DFT results

* scandium indium aluminum oxide (Sc2InAlO6) (R3, No. 146), R3-type order, 77% pairs of dissimilar atoms: PBE E − E(R3 order, 54% unlike pairs) 6.787 meV per atom
* Ag2CuBi intermetallic (P3m1, No. 156): RPBE cell volume per atom 21.5 A^3/atom